DFT results

## intermetallic Ni₂AgIn₂, (0001) film, about 10 Å thick (on the ordered crystal's own axes), with Al for the outermost In
r²SCAN results
density of electronic states g(E) within roughly 0.2 eV on either side of the Fermi level: 0.578 states/eV per atom

## ZrGa2Al [I-4m2]
HSE06 results
density of electronic states g(E) within roughly 0.2 eV on either side of the Fermi level: 0.239 states/eV per atom
avg. Fermi velocity vF: 8.538 10⁵ m/s

## DyTlSe₂ (dysprosium thallium selenide) [R-3m, no. 166]
TASK results
density of electronic states g(E) within roughly 0.2 eV on either side of the Fermi level: 1.165 states/eV per atom
avg. Fermi velocity vF: 0.583 10⁵ m/s
spin polarisation near the Fermi level: -98.32 %
largest on-site spin moment: 4.736 μB

## HfIr2In [I4/mmm], (100) surface, 4.3 Å film
GGA-PBEsol results
remark: doubtful
density of electronic states g(E) within roughly 0.2 eV on either side of the Fermi level: 0.787 states/eV per atom

## Sc₂SbS(11-20) [R-3m, no. 166], 9.5 Å film
GGA-PBEsol results
density of electronic states g(E) within roughly 0.2 eV on either side of the Fermi level: 0.397 states/eV per atom

## double perovskite La₂ZnRhO₆(010), 5.7 Å film
GGA-PBEsol results
density of electronic states g(E) within roughly 0.2 eV on either side of the Fermi level: 0.506 states/eV per atom
spin polarisation near the Fermi level: -79.29 %
largest on-site spin moment: 0.445 μB

## intermetallic La₃ZnIn₂(110) [P4/mmm, no. 123], 10.6 Å film
BLYP results
density of electronic states g(E) within roughly 0.2 eV on either side of the Fermi level: 0.930 states/eV per atom

## PdSnSe₂ (palladium tin selenide), (11-20) film, about 8 Å thick (on the ordered crystal's own axes)
HSE06 results
density of electronic states g(E) within roughly 0.2 eV on either side of the Fermi level: 0.425 states/eV per atom

## Mg5Zn [R32]
HISS results
density of electronic states g(E) within roughly 0.2 eV on either side of the Fermi level: 0.286 states/eV per atom

## intermetallic Sc₂TiZn₃(110) [P4/mmm, no. 123], 4.6 Å film
HSE06 results
density of electronic states g(E) within roughly 0.2 eV on either side of the Fermi level: 0.634 states/eV per atom

## Pd₇CuP₂ (palladium copper phosphide) [I4/mmm, no. 139], (100) surface, 5.8 Å film
HSE06 results
remark: doubtful
density of electronic states g(E) within roughly 0.2 eV on either side of the Fermi level: 0.256 states/eV per atom

## ThOsSi₃ (thorium osmium silicide) [I4mm, no. 107], (100) surface, 6.3 Å film
HSE06 results
density of electronic states g(E) within roughly 0.2 eV on either side of the Fermi level: 0.247 states/eV per atom